Calculated properties

r2SCAN gives Ca4MgIn (space group C2/m) an elastic constant (C46) of 0.5 GPa. r2SCAN predicts that Zr₄Fe₄Si₇ (space group I4/mmm) has an elastic constant (C11) of 333 GPa, an elastic constant (C12) of 92.9 GPa, an elastic constant (C13) of 61.1 GPa, an elastic constant (C33) of 331 GPa, an elastic constant (C44) of 97.9 GPa and an elastic constant (C66) of 131 GPa.